non-crystalline InGaZnO4, Zn atom (bonded to 4 O; 2.16 Å from the defect) at an O vacancy holding two H (charge 0; as two H on metals; the missing O was bonded to 1 In, 1 Ga and 1 Zn; nearest metals Ga at 1.8 Å, Zn at 2.2 Å, In at 2.3 Å, Zn at 2.8 Å and Ga at 3.6 Å)
functional: r²SCAN
remark: such values missed their lab check; a learned potential made the glass; includes a lasting rearrangement of the glass; the sign means little, as η is near 1
⁶⁷Zn C_Q: -19.2 MHz
electric-field-gradient (EFG) asymmetry η: 0.99

amorphous 5:1:3 indium-gallium-zinc oxide, Zn atom (bonded to 4 O at 1.93 to 2.06 Å), undefected host, quenched structure no. 3
functional: r²SCAN
remark: such values missed their lab check; a learned potential made the glass
⁶⁷Zn C_Q: 10.1 MHz
electric-field-gradient (EFG) asymmetry η: 0.62

amorphous In-Ga-Zn oxide (In:Ga:Zn = 1:3:2), Zn atom (bonded to 4 O; to 3 O without the defect; 3.20 Å from the defect) at an O vacancy (charge +2; the missing O was bonded to 3 Ga; nearest metals Ga at 2.3 Å, Ga at 2.6 Å, Ga at 2.8 Å, Ga at 2.8 Å and Zn at 2.9 Å)
functional: HSE06 on r2SCAN geometries
remark: such values missed their lab check; a learned potential made the glass
⁶⁷Zn C_Q: 38.2 MHz

amorphous oxide of In and Zn in the atomic ratio 1:1, Zn atom (with a share of the trapped electrons; neighbours O at 2.00, 2.03 and 2.24 Å; nearest metal Zn at 2.64 Å; 1.71 Å from the defect) at an O vacancy (charge 0; the missing O was bonded to 1 In and 3 Zn; nearest metals Zn at 1.5 Å, Zn at 1.7 Å, Zn at 1.7 Å, Zn at 2.7 Å and In at 3.0 Å)
functional: HSE06 on r2SCAN geometries
remark: such values missed their lab check; a learned potential made the glass; it may ionize in a larger cell; includes a lasting rearrangement of the glass
⁶⁷Zn C_Q: 23.9 MHz
electric-field-gradient (EFG) asymmetry η: 0.63